crystal  case  method  remark  binding energy Eb of the xenon 3d5/2 level with respect to the vacuum level of the surface without adsorbates (calibrated to one measured line) [eV]
clean m-HfO2(001)  Xe atom (bonded to 2 F) of intact adsorbed XeF2, adsorption density 0.95 nm⁻²  HSE06 ΔSCF on r2SCAN+rVV10 geometries  its lab check passed, but had no case like this; the surface is metastable, as it has a lower form; at best metastable, as a reacted form is lower; less sure, as electrons probably drifted into a level that the hole pulls down  678.51